DFT results

MnCoPdAl (space group F-43m) by r²SCAN -> theoretical bandgap energy 0.00 eV
Ba2Cr2V3O9 (space group P4/mmm) by GGA-PBE -> V/N 11.4 Å3/atom
monoclinic CsTlCdCl4 (space group #11) by r2SCAN+rVV10 -> net spin moment 0.00 Bohr magnetons per atom
orthorhombic YMoC2 (space group #62) by r²SCAN -> net spin moment 0.00 Bohr magnetons per atom
monoclinic Tl4TiTe4 (space group #14) by HSE -> theoretical smallest direct band-gap energy Eg,dir 2.06 eV, theoretical SOC-corrected band gap 1.71 eV
tetragonal NaCuSe (space group #129), temperature: 300, doping: 20 by a constant relaxation time in r2SCAN with spin-orbit coupling -> Seebeck coefficient at 300 K and an electron concentration of 10²⁰ cm⁻³ in the constant relaxation time approximation -25 μV K⁻¹, Seebeck coefficient at 300 K and a hole concentration of 10²⁰ cm⁻³ in the constant relaxation time approximation 197 μV K⁻¹
EuPdGaSn (space group Cmc21) by r²SCAN -> bulk modulus B 56 GPa
monoclinic LiAgO2 (space group #12) by r²SCAN -> V/N 10.8 Å3/atom